First-principles data

ZrO2I2 (space group P-1) was studied in SevenNet-l3i5+D3(BJ) (machine-learned potential), where its bulk modulus equals 21 GPa.

Within DFT-LDA, a neutral Ti-on-Ge antisite (Ti_Ge) (next to 2 Ge and 8 Mo) in Ti2Mo8Ge3Si3 (space group P1) (32-atom cell, μi = μi(pure element)) (remark: doubtful: it includes the strain energy of another functional's geometry) is found to have a formation energy of 0.6 eV.

Within HISS, the (0 1 0) facet of Ti2Ta2Zn intermetallic (space group Fmmm) (8.7 Å thick) is found to have a calculated band gap of 0.0 eV.

The neutral O interstitial (O_i) in vanadium tungsten tantalum sulfide (VW2TaS8) (space group P3m1) (36-atom cell, μi = μi(pure element)) was studied in r²SCAN+D3(BJ) (remark: doubtful), where its formation energy equals 0.7 eV.

Ru substituting for Cu in L12 AuCu3 (space group Pm-3m) (1 in 24) was studied in DFT (r2SCAN) (remark: doubtful), where its substitution energy equals 1.2 eV.

Within MACE-MPA-0 (machine-learned potential), the (10-10) facet of palladium telluride (Pd2Te3) (space group P-3m1) (7.1 Å thick) is found to have a surface energy of 0.3 J/m².

Within DFT-LDA, CoAgAl2 (space group I-4m2) is found to have a density of states within about 0.4 eV of the Fermi level of 0.482 states/eV per atom.

Within r²SCAN+D3(BJ), a 2D sheet of PdSeS (space group P3m1) (2L) is found to have a density of states within about 0.2 eV of the Fermi level of 0.298 states/eV per atom.

Within SevenNet-0 (machine-learned potential), iron bismuth tin oxide (FeBi2SnO6) (space group P2_1/c) (remark: without LO-TO splitting) is found to have a highest zone-center phonon frequency of 561 cm⁻¹.

Within TASK, a Co dopant on a Si site (Co_Si) (site 3 of 4) in SiGe (space group R3) (1 out of 24) is found to have a net spin moment of the cell of 1 μB and a largest spin moment on one atom of 1.322 μB.

Within DFT (r2SCAN), a La dopant on a Sc site (La_Sc) (next to 8 Mg and 6 Sc) in CaMg5Sc4 intermetallic (space group P4/mmm) (1 out of 16) is found to have a lattice constant a of 3.666 Å, a lattice constant c of 18.71 Å, a mean distance from the doped site to its 14 nearest neighbours of 3.438 Å and a change in volume per atom of 1.637 %.

Within N12, ScCoCuIn (space group F-43m) (remark: doubtful) is found to have a net magnetic moment of 0.0 μB per atom.

The (10-10) facet of PdNi5 intermetallic (space group P-62m) (15.1 Å thick) was studied in hybrid DFT (HSE06), where its calculated band gap equals 0.0 eV.

Within hybrid DFT (HSE06), a Pd2AsSe(0 0 1) slab (space group P2_1/c) (14.2 Å thick) (remark: doubtful: it includes the strain energy of another functional's geometry) is found to have a surface energy of 0.7 J/m².

A neutral missing Te atom (v_Te) in Pb2CdSTe2 (space group P-3m1) (calculated in a cell of 24 atoms) was studied in hybrid DFT (HSE06), where its calculated widest gap near the Fermi level equals 0.451 eV and its calculated gap between filled and empty levels equals 0.403 eV.

Within DFT (r2SCAN), Sr2SbBr (space group R-3m) is found to have a calculated widest gap near the Fermi level of 1.396 eV and a calculated gap between filled and empty levels of 1.396 eV.

Within SCAN, TlCdSbCl6 (space group P312) (remark: doubtful: it includes the strain energy of another functional's geometry) is found to have a formation energy of -1.1 eV per atom.

A neutral Al-on-S antisite (site 2 of 3) in Li5AlS4 (space group P21/m) (40-atom cell, from the pure elements) was studied in DFT (PBEsol), where its formation energy equals 6.0 eV.

The (11-20) surface of MgPb2SSe2 (space group P3m1) (8.2 Å film) was studied in sX-LDA, where its ionization potential equals 5.4 eV.

Within r²SCAN+SOC, the (10-11) surface of Sn4SbP2 (space group R-3m) (10.5 Å film) is found to have a density of states within about 0.2 eV of the Fermi level of 0.371 states/eV per atom.

Within r²SCAN+SOC, As substituting for P (8-fold site) in MgY2Rh4P3 (space group C222) (1 in 9) (remark: doubtful: it includes the strain energy of another functional's geometry) is found to have a substitution energy of 0.0 eV.

Within DFT (r2SCAN), sodium indium titanium fluoride (NaInTiF6) (space group P312) is found to have a lattice constant a of 5.674 Å and a lattice constant c of 5.531 Å.

Co5BSi2 (space group I4/mcm) was studied in DFT (PBEsol), where its volume equals 10 Å³ per atom.

HfCu4Zn4 intermetallic (space group I4/mmm) was studied in DFT (r2SCAN), where its volume equals 14 Å³ per atom.

Within N12, a Cd3HgS2Se2(11-20) slab (space group R3m) (10.5 Å thick) (remark: doubtful: it includes the strain energy of another functional's geometry) is found to have a surface energy of 0.2 J/m².

Within MACE-MPA-0 (machine-learned potential), MgCdZn2Se3S (space group Cm) is found to have a transverse speed of sound in a polycrystal of 2.066 km/s and an elastic Debye temperature of 235.3 K.

Within DFT (r2SCAN), Ca2IrZn6 intermetallic (space group P-3m1) is found to have a formation energy of -0.3 eV per atom.

Within DFT (r2SCAN), lanthanum cobalt germanide (La2CoGe2) (space group C2/m) is found to have a lattice constant a of 11.20 Å, a lattice constant b of 4.203 Å, a lattice constant c of 11.11 Å, a density of 6.897 g/cm³, a mean distance to the nearest neighbour of 2.662 Å and a β of the conventional cell of 117.4 °.

A Ti dopant on a Zr site (Ti_Zr) in zirconium niobium carbide (ZrNb3C3) (space group R3m) (1 out of 4) was studied in r²SCAN+SOC, where its substitution energy equals -0.1 eV.

strontium phosphide (SrP4) (space group P2_1/c) was studied in hybrid DFT (HSE06), where its calculated widest gap near the Fermi level equals 0.894 eV and its calculated gap between filled and empty levels equals 0.894 eV.

Within MS-PBEl, a Bi dopant on a Si site (Bi_Si) (site 4 of 5) in Si5C7 (space group Pmm2) (1 out of 20) (remark: doubtful: it includes the strain energy of another functional's geometry) is found to have a substitution energy of 6.9 eV.

The (1 1 0) facet of Pd5Ag2 intermetallic (space group C2/c) (9.0 Å thick) was studied in DFT (r2SCAN), where its work function equals 4.7 eV.